Calculated properties

(2×1)-O/W(110) with 1/2 ML of O at 3-fold sites, reaction MoO2Cl2 → MoOCl2* + O* at a full inhibitor layer of aniline (bound by aniline → C6H6N* + ½ H2; 3.5 per nm²), cell footprint 1.70 nm² by rev-vdW-DF2//r2SCAN+rVV10 (remark: not checked against measurements) => reaction energy from the separated reactants to the adsorbed products -0.20 eV
Cu(110) (clean surface), reaction Ru(tmm)(CO)3 → Ru(CO)3* + tmm* (Ru(tmm)(CO)3 = tricarbonyl(trimethylenemethane)ruthenium) at a full inhibitor layer of (dimethylamino)trimethylsilane (bound by SiMe3(NMe2) → SiC5H14N* + ½ H2; 1.9 per nm²), cell footprint 1.08 nm² by r2SCAN+rVV10 (remark: not checked against measurements; a surface atom is drawn up, over an unknown barrier; the inhibitors move aside, over an unknown barrier) => reaction energy from the separated reactants to the adsorbed products -0.72 eV
amorphous HfO2 with 6.7 OH per nm², GaCl3 adsorbed on a full inhibitor layer of (dimethylamino)trimethylsilane (bound by SiMe3(NMe2) + H* → SiC3H9* + C2H7N; 2.5 per nm²), less one molecule per cell,, 1.19 nm² cell by HSE06-D3(BJ)//r2SCAN+rVV10 (remark: not checked against measurements; one patch of a glass that a learned potential made) => ΔE_ads for the molecularly adsorbed state (negative = stable) -2.14 eV
Si(100)-(2×1) surface with one NH2 and one H per dimer and all NH2 groups aligned on one side of the row, reaction Ru(tmm)(CO)3 → Ru(tmm)(CO)2* + CO (Ru(tmm)(CO)3 = tricarbonyl(trimethylenemethane)ruthenium) at a full inhibitor layer of butanethiol (bound by BuSH + NH2* → C4H9S* + NH3; 3.4 per nm²), less one molecule per cell,, 1.18 nm² surface unit cell, gas-phase pressure of 10 Pa by transition-state theory on r2SCAN+rVV10 (remark: not checked against measurements; an unconfirmed saddle; the separated products may be too high; with estimated vibrations) => log₁₀ of the net reaction rate per surface site (s⁻¹) at 150 °C, side reactions ignored -16.6, log₁₀ of the net reaction rate per surface site (s⁻¹) at 250 °C, side reactions ignored -13.4, log₁₀ of the net reaction rate per surface site (s⁻¹) at 350 °C, side reactions ignored -11.2
dehydrated surface of amorphous SiO2 bearing strained, exposed Si centers and 1.4 free OH groups per square nanometer, bis(ethylbenzene)molybdenum adsorbed, 1.45 nm² surface unit cell, gas-phase pressure of 10 Pa by transition-state theory on r2SCAN+rVV10 (remark: not checked against measurements; one patch of a glass that a learned potential made; the slab has a lower form) => base-10 logarithm of the equilibrium fractional coverage of the intact adsorbate at 250 °C, without reactions -6.1
Ru(0001) (clean surface), bis(ethylcyclopentadienyl)ruthenium adsorbed on a full inhibitor layer of butyltrihydroxysilane (bound by Si(nBu)(OH)3 → SiC4H11O3* + ½ H2; 5.1 per nm²), cell footprint 1.57 nm² by rev-vdW-DF2//r2SCAN+rVV10 (remark: not checked against measurements) => ΔE_ads for the molecularly adsorbed state (negative = stable) -0.60 eV
bare (100) face of TiN, reaction MoO2(acac)2 → C10H13MoO6* + H* (by C-H scission, on the surface's metal atoms; MoO2(acac)2 = bis(acetylacetonato)dioxomolybdenum) at a full inhibitor layer of aniline (bound by aniline → C6H6N* + ½ H2; 4.5 per nm²), cell footprint 1.78 nm² by rev-vdW-DF2//r2SCAN+rVV10 (remark: not checked against measurements; from a constrained structure, not a true saddle; its electronic state is in doubt) => apparent barrier (transition state vs. separated reactants) 3.15 eV, activation energy Ea referenced to the adsorbed state 3.74 eV, shift of the transition-state energy by the inhibitor, inhibited less uninhibited surface, each at its best site 6.54 eV